With PET-MAD-S 1.6 (machine-learned potential), we obtain for the neutral Sn(i) defect in Sn4As3 in R-3m, no. 166 (28-atom supercell, Sn-rich conditions) an E_form of 2.37 eV.
With DFT-r2SCAN, we obtain for a neutral He interstitial in delta-MoN in P63mc (32-atom cell, N-rich) an E_form of 4.32 eV.